First-principles data

V_Ga near the SiO2/Al0.25Ga0.75N interface on the polar faces of Al0.25Ga0.75N, interface 1, metal-polar (0001) surface of Al0.25Ga0.75N adjoining SiO2: site 3.2 Å within Al0.25Ga0.75N, bonded to 4 N by r2SCAN meta-GGA (remark: one site in one model; the same calculation in HSE06 missed its lab check) → energy of the 0/-1 transition level relative to the valence-band edge of Al0.25Ga0.75N 1.10 eV, energy of the -1/-2 transition level relative to the valence-band edge of Al0.25Ga0.75N 1.61 eV